DFT results

| Crystal | Space group | Method | Calculated band gap E_g [eV] |
|---|---|---|---|
| MgAg₂GeSe₄ | I-42m | r2SCAN meta-GGA | 0.6 |
| TiPN₃ | Cc | r2SCAN meta-GGA | 2.5 |